Calculated properties

BaBiO2I (space group No. 63)
functional: HSE06 hybrid DFT
remark: doubtful: two programs disagree under PBEsol
average distance from Ba to its 4 nearest neighbors: 2.665 angstrom